Calculated properties

[PBE0] Ga2SSe2 [Cc, no. 9]: calculated electronic band gap = 3.28 eV